Calculated properties

We ran B3LYP-D4/C-PCM on hydrolysis of the Si–Si bond in the SiGe cluster model SiF₃-Si(SiH₃)₂GeH₃ in aqueous solution (associative mechanism, in pure water, 3 extra water molecules treated explicitly) (remark: this method missed its lab check) and found that its Gibbs energy change at 25 °C on going from the structure at the foot of the ωB97M-V barrier to the one at its top is 95.3 kJ/mol.